{"compound": "As₂O₄Sr", "space_group": "C2", "method": "r2SCAN+rVV10", "remark": "elastically unstable", "mass density [g/cc]": 4.08}
{"compound": "Sr2Ag4GeSb3", "space_group": "P-4m2", "method": "r2SCAN+rVV10", "mass density [g/cc]": 7.05}